Calculated properties

trigonal ordered CdS0.5Te0.5 (P3m1) by SCAN → mean atomic volume 29.8 Å3/atom
TaVS5 (Pm) by DFT-PBE → near-Fermi-level density of states (DOS, window half-width ≈ 0.2 eV) 0.613 states/eV per atom, spin polarisation near the Fermi level 32.41 %, largest on-site spin moment 0.408 Bohr magnetons
zinc blende Si0.5Ge0.5, biaxial ε_∥ = +2.4%, (110) plane by DFT-PBE → lowest optical phonon frequency at Γ (imaginary shown as negative) 377.4 cm-1
tetragonal HgCs2O2 (I4/mmm), (001) in-plane biaxial strain of +2%, no out-of-plane cell relaxation by DFT-PBE → calculated E_g (direct) 2.091 eV